DFT results

monoclinic BiB3O6 (No. 5), temperature: 300 by Boltzmann equation in PET-MAD, on a structure that the potential relaxed and DFT didn't → mean lattice thermal conductivity κL at 300 K (BTE, machine learning potential) 4.36 W/mK, phonon thermal conductivity in the direction of highest conductivity at 300 K from Boltzmann transport calculations with an ML potential 7.58 W/mK, phonon thermal conductivity κph in the direction where it is lowest, from the Boltzmann equation with an ML potential at 300 K 2.14 W/mK, highest-to-lowest directional ratio of lattice thermal conductivity κl at 300 K obtained by solving the BTE with a machine learning potential (MLP) 3.54, mean lattice contribution to the thermal conductivity at 300 K with all elements monoisotopic (Boltzmann equation, machine-learnt potential) 4.42 W/mK, MLIP-BTE average phonon linewidth normalized by frequency at 300 K 4.03 %
tetragonal Zn2La4As2O4Te (No. 139), temperature: 300 by Boltzmann equation in PET-MAD, on a structure that the potential relaxed and DFT didn't → mean lattice thermal conductivity κL at 300 K (BTE, machine learning potential) 6.56 W/mK, phonon thermal conductivity in the direction of highest conductivity at 300 K from Boltzmann transport calculations with an ML potential 8.54 W/mK, phonon thermal conductivity κph in the direction where it is lowest, from the Boltzmann equation with an ML potential at 300 K 2.60 W/mK, highest-to-lowest directional ratio of lattice thermal conductivity κl at 300 K obtained by solving the BTE with a machine learning potential (MLP) 3.28, mean lattice contribution to the thermal conductivity at 300 K with all elements monoisotopic (Boltzmann equation, machine-learnt potential) 6.65 W/mK, MLIP-BTE average phonon linewidth normalized by frequency at 300 K 1.88 %